{"formula": "Pb₂MgSSe₂", "sg": "I4mm", "case": "same cell size and shape as Pb₂CdSSe₂", "xc": "DFT-HSE06", "calculated smallest direct gap [eV]": 1.611}